We ran GGA-PBEsol on Cu1 Li1 Sn2 (P4/mmm, tetragonal) and found that its mass density is 6.62 g/cm^3 and its electronic DOS g(E_F) is 0.33 per eV per atom. When LiYSb2 (P4/nmm) is calculated with r²SCAN+rVV10, the mass density is 5.83 g/cm^3, the energy relative to competing phases is 14 meV per atom, the cohesive energy per atom is 3.83 eV per atom and the electronic DOS g(E_F) is 0.26 per eV per atom. When Ge1 K1 Zn1 (P4/nmm, tetragonal) is calculated with r²SCAN, the mass density is 3.89 g/cm^3, the cohesive energy per atom is 2.17 eV per atom and the electronic DOS g(E_F) is 0.457 per eV per atom. We ran r²SCAN on Ga1 Li5 Sn2 (I-42d, tetragonal) and found that its mass density is 4.01 g/cm^3, its cohesive energy per atom is 2.55 eV per atom and its electronic DOS g(E_F) is 0.054 per eV per atom. We ran r²SCAN on cubic CsClO4 (F-43m) and found that its mass density is 3.14 g/cm^3 and its cohesive energy per atom is 2.91 eV per atom. Measurements on CsClO4 (Pnma) find a density of 3.327 g/cm³ (298 K). When Br4 Hg1 Li2 (Pc, monoclinic) is calculated with GGA-PBEsol, the mass density is 4.45 g/cm^3. When F1 O2 W1 (Imma, orthorhombic) is calculated with r²SCAN+rVV10, the mass density is 6.80 g/cm^3, the cohesive energy per atom is 6.20 eV per atom and the electronic DOS g(E_F) is 0.264 per eV per atom. We ran r²SCAN+rVV10 on Fe1 Rb1 S2 (Immm, orthorhombic) and found that its mass density is 3.29 g/cm^3, its energy relative to competing phases is 8 meV per atom and its cohesive energy per atom is 4.02 eV per atom. In the lab, Fe1 Rb1 S2 (C2/c) shows a density of 3.21 g/cm³ (X-ray density, X-ray diffraction). We ran r²SCAN+rVV10 on brannerite-type ZnV2O6 and found that its mass density is 4.51 g/cm^3, its energy relative to competing phases is -16 meV per atom and its cohesive energy per atom is 5.55 eV per atom. When ZnV2O6 (C2) is measured, the density is 4.35 g/cm³. We ran r²SCAN on alpha-cristobalite SiO2 (P41212, tetragonal) and found that its mass density is 2.32 g/cm^3, its energy relative to competing phases is 7 meV per atom and its cohesive energy per atom is 6.46 eV per atom. Measurements on it find a density of 2.3 g/cm³ (cristobalite, tetragonal) and a cohesive energy of 6.4 eV per atom (α-cristobalite). We ran r²SCAN on As1 Ba2 La1 O6 (Fm-3m, cubic) and found that its mass density is 6.52 g/cm^3, its energy relative to competing phases is 78 meV per atom and its cohesive energy per atom is 5.56 eV per atom. We ran r²SCAN on Nb2 Re1 Rh1 (Fm-3m, cubic) and found that its mass density is 12.20 g/cm^3, its cohesive energy per atom is 6.73 eV per atom and its electronic DOS g(E_F) is 0.662 per eV per atom. When Ca1 Lu1 O6 Re1 (P2, monoclinic) is calculated with r²SCAN, the mass density is 5.99 g/cm^3 and the cohesive energy per atom is 6.07 eV per atom. We ran r²SCAN on In1 Li1 S2 (Cmmm, orthorhombic) and found that its mass density is 3.22 g/cm^3, its energy relative to competing phases is 35 meV per atom and its cohesive energy per atom is 3.57 eV per atom. In experiments on In1 Li1 S2 (orthorhombic, Pna21), the density is 3.54 g/cm³. We ran r²SCAN on Cd3 Sr1 (Cmcm, orthorhombic) and found that its mass density is 6.61 g/cm^3, its energy relative to competing phases is 9 meV per atom, its cohesive energy per atom is 1.57 eV per atom and its electronic DOS g(E_F) is 0.54 per eV per atom. We ran r²SCAN on Ba1 Ga1 O1 Sb1 (Pmn21, orthorhombic) and found that its mass density is 5.47 g/cm^3, its energy relative to competing phases is -61 meV per atom and its cohesive energy per atom is 4.23 eV per atom. When Li1 Pd1 (R-3m, rhombohedral) is calculated with r²SCAN, the mass density is 6.86 g/cm^3, the energy relative to competing phases is -44 meV per atom, the cohesive energy per atom is 3.25 eV per atom and the electronic DOS g(E_F) is 0.27 per eV per atom. When Cl4 Cs1 In1 (P42/nmc, tetragonal) is calculated with optB86b-vdW, the mass density is 2.93 g/cm^3 and the energy relative to competing phases is 85 meV per atom. When C11b NbSi2 (I4/mmm) is calculated with r²SCAN+rVV10, the mass density is 5.66 g/cm^3, the energy relative to competing phases is 115 meV per atom, the cohesive energy per atom is 5.92 eV per atom and the electronic DOS g(E_F) is 0.28 per eV per atom. Measurements on NbSi2 (hexagonal, P6222) find a density of 5.5 g/cm³. When O7 Si2 Te1 (P-1, triclinic) is calculated with r²SCAN+rVV10, the mass density is 3.84 g/cm^3, the energy relative to competing phases is 40 meV per atom and the cohesive energy per atom is 5.41 eV per atom. When Ge1 Mn2 Nb1 (I4/mmm, tetragonal) is calculated with r²SCAN, the mass density is 7.50 g/cm^3, the energy relative to competing phases is 168 meV per atom, the cohesive energy per atom is 4.34 eV per atom and the electronic DOS g(E_F) is 0.60 per eV per atom. When LaAuSn (P-6m2) is calculated with r²SCAN, the mass density is 9.54 g/cm^3, the energy relative to competing phases is 44 meV per atom, the cohesive energy per atom is 4.45 eV per atom and the electronic DOS g(E_F) is 0.24 per eV per atom. We ran GGA-PBEsol on Bi1 C1 Pb1 Sc4 (I4mm, tetragonal) and found that its mass density is 6.83 g/cm^3 and its electronic DOS g(E_F) is 0.71 per eV per atom. When Ag2 K1 S4 V1 (I-42m, tetragonal) is calculated with r²SCAN, the mass density is 3.84 g/cm^3, the energy relative to competing phases is 17 meV per atom and the cohesive energy per atom is 3.67 eV per atom. When half-Heusler MgPdSb (F-43m) is calculated with r²SCAN+rVV10, the mass density is 6.80 g/cm^3, the energy relative to competing phases is -48 meV per atom, the cohesive energy per atom is 3.67 eV per atom and the electronic DOS g(E_F) is 0.40 per eV per atom. When H4 V3 Zr1 (R-3m, rhombohedral) (non-spin-polarized) is calculated with r²SCAN, the mass density is 5.52 g/cm^3, the cohesive energy per atom is 3.90 eV per atom and the electronic DOS g(E_F) is 0.469 per eV per atom. When Na2MgSi5O12 pyroxene is calculated with r²SCAN, the mass density is 3.29 g/cm^3, the energy relative to competing phases is 13 meV per atom and the cohesive energy per atom is 5.95 eV per atom. We ran r²SCAN on Hf3 N2 O1 (R-3m, rhombohedral) and found that its mass density is 13.71 g/cm^3, its energy relative to competing phases is 147 meV per atom, its cohesive energy per atom is 7.36 eV per atom and its electronic DOS g(E_F) is 0.03 per eV per atom. When AgNO3 (R3c) is calculated with r²SCAN, the mass density is 4.49 g/cm^3, the energy relative to competing phases is -64 meV per atom and the cohesive energy per atom is 3.53 eV per atom. When AgNO3 (Pbca) is measured, the density is 4.35 g/cm³ (298 K). We ran r²SCAN on Ca2Pt2Al (C2/c) and found that its mass density is 7.75 g/cm^3, its energy relative to competing phases is -56 meV per atom, its cohesive energy per atom is 4.91 eV per atom and its electronic DOS g(E_F) is 0.33 per eV per atom. We ran r²SCAN on BiTe (Fm-3m) and found that its mass density is 8.26 g/cm^3, its energy relative to competing phases is 174 meV per atom, its cohesive energy per atom is 2.33 eV per atom and its electronic DOS g(E_F) is 0.72 per eV per atom. In experiments on BiTe (tsumoite, hexagonal, P-3m1), the density is 8.16 g/cm³. When Ga1 N1 Ti2 (P63/mmc, hexagonal) is calculated with r²SCAN, the mass density is 5.78 g/cm^3, the energy relative to competing phases is -48 meV per atom, the cohesive energy per atom is 5.57 eV per atom and the electronic DOS g(E_F) is 0.41 per eV per atom. In the lab, it shows a density of 5.75 g/cm³ (hexagonal, from lattice parameters).